Calculated properties

Calculations on tetragonal CaPb4Te5 (I4/mmm, tetragonal) with r²SCAN+rVV10 yield a total magnetic moment per atom of 0.0 μ_B/atom. With DFT-r2SCAN, we obtain for tetragonal FeLaNi8Zn4 (I4/mcm, tetragonal) a total magnetic moment per atom of 0.4 μ_B/atom. With DFT-r2SCAN, we obtain for Cu3Nb4O13 (P-1) (remark: the magnetic order is undecided) a largest atom-resolved magnetic moment of 0.64 μ_B, a magnetization of 0.00 T and an E(lowest non-FM order) − E(FM) of -7 meV per magnetic atom. Calculations on orthorhombic Cs2S4Zn3 (C222, orthorhombic) with DFT-r2SCAN yield a cell volume per atom of 26 Å³ per atom.